DFT results

Ca2Bi2O7 [Imma], free holes; r2SCAN+SOC (remark: The undoped crystal's own electrons and holes change the coefficient by 10 μV/K or more up to 10¹⁹ per cm³ at 900 K, and the second set's often at heavier doping and lower temperature too. Those values, of which some even have their sign reversed, hang on the gap, and on giving electrons and holes the same relaxation time. r2SCAN usually makes a gap too narrow. HSE06 gives these bands a gap of 1.93 eV); Seebeck coefficient at 900 K (doping 1e+18 per cm³) -89 μV/K; Seebeck coefficient at 900 K (doping 1e+19 per cm³) 613 μV/K; Seebeck coefficient at 900 K (doping 1e+20 per cm³) 443 μV/K; Seebeck coefficient at 900 K (doping 1e+21 per cm³) 245 μV/K
elpasolite Rb2NaYF6 [Fm-3m], electrons; HSE06+SOC; Seebeck coefficient at 900 K (doping 1e+18 per cm³) -549 μV/K; Seebeck coefficient at 900 K (doping 1e+19 per cm³) -352 μV/K; Seebeck coefficient at 900 K (doping 1e+20 per cm³) -167 μV/K
KTaB2O6 [Pmn21], electrons; r2SCAN+SOC; Seebeck coefficient at 900 K (doping 1e+18 per cm³) -712 μV/K; Seebeck coefficient at 900 K (doping 1e+19 per cm³) -514 μV/K; Seebeck coefficient at 900 K (doping 1e+20 per cm³) -318 μV/K; Seebeck coefficient at 900 K (doping 1e+21 per cm³) -141 μV/K
PtBe5 [F-43m], free holes; HSE06+SOC; Seebeck coefficient at 900 K (doping 1e+18 per cm³) 130 μV/K; Seebeck coefficient at 900 K (doping 1e+19 per cm³) 157 μV/K; Seebeck coefficient at 900 K (doping 1e+20 per cm³) 227 μV/K; Seebeck coefficient at 900 K (doping 1e+21 per cm³) 96 μV/K